Simulation summary

Ca<sub>2</sub>MgPdHg in Imm2
functional: PBEsol
energy of formation: -0.53 eV/atom

Ag<sub>8</sub>Cu<sub>3</sub>Cr<sub>2</sub>O<sub>10</sub> in Cm
functional: PBE+U
largest spin moment on one atom: 3.440 μB

ordered HgSe<sub>0.5</sub>S<sub>0.5</sub> in P-4m2
functional: PBE
remark: without LO-TO splitting
top optical phonon: 210 cm-1

CoCu<sub>3</sub> in Cmme
functional: EAM (force field)
remark: without LO-TO splitting
top optical phonon: 289 cm-1

Sr<sub>2</sub>H<sub>2</sub>ClBr in P4mm
functional: PBEsol
volume: 19.9 Å³/atom

MgGeO<sub>3</sub> in Cm, [100] axis strained uniaxially by -0.5%
functional: PBEsol
remark: doubtful
hole mass (harmonic mean over directions): 3.974 m_e

HfMoSe4 in P2/m
functional: PBE+D3(BJ)
energy of formation: -0.82 eV/atom

SnS<sub>2</sub> in I-42d
functional: HSEsol
calculated smallest direct gap: 2.774 eV
expt.: SnS2 (CdI2 type (C6), P-3m1): smallest direct gap 2.88 eV (direct transition, optical absorption)